First-principles data

SrTiO$_{3}$ in R$\bar{3}$, No. 148 | r²SCAN | average electron effective mass 6.10 m₀ [lab value: SrTiO3 (phase not stated): electron mass 5.1 m_e (7.5e+19 carriers per cm³, 4.2 K, density-of-states, all ellipsoids, n-type hydrogen-reduced, magnetic susceptibility)]